Simulation summary

Calculations on ordered Zn₀.₂₅Mg₀.₇₅Se₀.₂₅Te₀.₂₅S₀.₅ [Pmm2] with LDA (remark: doubtful: it includes the strain energy of another functional's geometry) yield an excess enthalpy over a mechanical mixture of Pmm2 ZnMg₃SeTe₃ and Pmm2 ZnMg₃SeS₃ of 35.61 meV/atom.